First-principles data

With AM05, we obtain for Cd substituting for In (site 2 of 2) in Sc2In2AlGaN6 [Pmm2] (1 in 4) (remark: doubtful: it includes the strain energy of another functional's geometry) a substitution energy of 1.33 eV.

Calculations on Ga at the Si position (GaSi) (next to 3 Ge, 2 Si and 5 W) in orthorhombic GeSi5W3 [Fmm2] (1 in 15) with PET-OMat-S (machine-learned potential) yield a substitution energy of 0.56 eV.

With r²SCAN, we obtain for N at the O position (NO) (site 4 of 4) in tetragonal MoO12Re3 [P4/mmm] (1 in 24) a substitution energy of 3.44 eV.

Calculations on Bi at the Ge position (BiGe) (site 1 of 6) in triclinic Ge6Si [P-1] (1 in 24) with GGA-PBEsol (remark: doubtful: it includes the strain energy of another functional's geometry) yield a substitution energy of 1.13 eV.

With PET-OMat-S+D3(BJ) (machine-learned potential), we obtain for Sb at the Te position (SbTe) in hexagonal ordered GaTe0.5Se0.5 [P-6m2] (1 in 8) a substitution energy of 1.12 eV.

Calculations on Cu at the Cd position (CuCd) in tetragonal CdS4Sc2 [I4_1/amd] (1 in 4) with GGA-PBEsol yield a substitution energy of 1.47 eV.

Calculations on Bi at the Sn position (BiSn) in monoclinic Br2GeI2Sn [P2/m] (1 in 4) with rVV10 yield a substitution energy of 1.26 eV.

With WC, we obtain for S at the N position (SN) (site 3 of 4) in orthorhombic InN6Sc5 [Cmmm] (1 in 12) (remark: doubtful: it includes the strain energy of another functional's geometry) a substitution energy of 1.52 eV.

Calculations on Sb at the Zr position (SbZr) in tetragonal BaHfO6SrZr [P4/mmm] (1 in 4) with GGA-PBEsol (remark: doubtful) yield a substitution energy of 6.98 eV.

With GGA-PBEsol, we obtain for Sn at the Mn position (SnMn) in orthorhombic magnesium manganite (MgMn2O4) [Fddd] (1 in 8) a substitution energy of 1.16 eV.

With r²SCAN, we obtain for W substituting for Mo in MoNbTe4 [P-6m2] (1 in 4) (remark: doubtful: it includes the strain energy of another functional's geometry) a substitution energy of 0.63 eV.

Calculations on Sb at the Bi position (SbBi) (next to 6 Se) in laitakarite (Bi4Se3) [R-3m] (1 in 16) with LDA (remark: doubtful: it includes the strain energy of another functional's geometry) yield a substitution energy of 0.32 eV.

With MACE-MPA-0 (machine-learned potential), we obtain for Hg at the Ga position (HgGa) (next to 3 As and 1 Sb) in CuPt-ordered GaAs0.5Sb0.5 (1 in 14) a substitution energy of 0.70 eV.

Calculations on C at the N position (CN) in cubic Ga4N3P [P-43m] (1 in 12) with PET-OMAD-S (machine-learned potential) yield a substitution energy of 2.62 eV.

Calculations on Al at the Si position (AlSi) (site 2 of 2) in 4H-silicon carbide (1 in 16) with PBE+D3(BJ) (remark: doubtful: it includes the strain energy of another functional's geometry) yield a substitution energy of 1.82 eV.

With GGA-PBEsol, we obtain for Mg at the Si position (MgSi) (site 6 of 8) in trigonal Si2Sn [P3m1] (1 in 32) (remark: doubtful) a substitution energy of 0.98 eV.

With SevenNet-l3i5 (machine-learned potential), we obtain for Sn at the Al position (SnAl) in trigonal AgAlSb2Te5 [P3m1] (1 in 4) (remark: doubtful: it includes the strain energy of another functional's geometry) a substitution energy of 0.15 eV.

Calculations on Sn substituting for Al (next to 2 Co and 6 Ni) in CoNi2Al3 [P-3m1] (1 in 18) with GGA-PBEsol yield a substitution energy of 1.46 eV.

Calculations on V substituting for P in PAsO4 [Pnma] (1 in 8) with PBE+D3(BJ) yield a substitution energy of -0.22 eV.

Calculations on Ge substituting for B in AlBSb2 [R3m] (1 in 7) with r²SCAN yield a substitution energy of -0.79 eV.

With r²SCAN, we obtain for Ni at the Al position (NiAl) (next to 1 As and 3 P) in monoclinic Al2As2Ga3P3 [Cm] (1 in 6) a substitution energy of 2.23 eV.

Calculations on Hf at the Nb position (HfNb) in orthorhombic ordered Ta0.5Nb0.5Al3 [Cmmm] (under -0.75% of biaxial strain in the (010) plane ({001} on the underlying tetragonal axes), 1 in 4) with r²SCAN yield a substitution energy of 0.38 eV.

With PET-OMat-S+D3(BJ) (machine-learned potential), we obtain for Sb substituting for Te in WMoS3Te [P3m1] (1 in 4) a substitution energy of 0.50 eV.

With GGA-PBEsol, we obtain for Ga at the Si position (GaSi) in tetragonal ordered Sn0.1Si0.4Ge0.5 [I-4] (1 in 12) (remark: doubtful: it includes the strain energy of another functional's geometry) a substitution energy of 0.20 eV.

With PET-OMAD-S (machine-learned potential), we obtain for Ag substituting for Au (next to 1 Au, 4 Cu and 5 In) in Au3CuIn2 [P4mm] (1 in 12) a substitution energy of 0.27 eV.

Calculations on Cu substituting for Cd in CdZn2S3 [P3m1] (1 in 4) with r²SCAN yield a substitution energy of 1.21 eV.

Calculations on As at the Se position (AsSe) in rock-salt lead selenide [Fm-3m] (1 in 16) with MACE-MPA-0 (machine-learned potential) yield a substitution energy of 1.58 eV.

With GGA-PBE, we obtain for Cu substituting for Pt in L11 PtPd [R-3m] (1 in 16) a substitution energy of -0.09 eV.

Calculations on O substituting for N in WN [P3m1] (under +1.2% of biaxial strain in the (0001) plane, 1 in 18) with AM05 (remark: doubtful: it includes the strain energy of another functional's geometry) yield a substitution energy of 0.10 eV.

Calculations on Cl substituting for S in wurtzite CdS [P63mc] (1 in 18) with PBE+D3(BJ) (remark: doubtful: it includes the strain energy of another functional's geometry) yield a substitution energy of 0.64 eV.

With GGA-PBE, we obtain for Bi at the Ge position (BiGe) in rhombohedral ordered Ge0.125Si0.875 [R3] (1 in 4) a substitution energy of 1.07 eV.

Calculations on Pb substituting for In in corundum-type In2O3 [R-3c] (1 in 12) with TPSS (remark: doubtful: it includes the strain energy of another functional's geometry) yield a substitution energy of 1.85 eV.